Calculated properties

compound, symmetry, method, result
tetragonal TiMn3C, P4/nmm, DFT (r2SCAN), formation energy from the elements -0.36 eV atom⁻¹
triclinic Cd4Zn7CoMo12O48, P1, r²SCAN+U, bulk elastic modulus 138 GPa